Simulation summary

When In3P2As [P-4m2] (P-4m2 order with 22% unlike pairs) is calculated with B1WC (remark: doubtful: it includes the strain energy of another functional's geometry), the energy per atom referenced to the P-4m2-ordered phase with 44% unlike pairs is -0.458 meV/atom.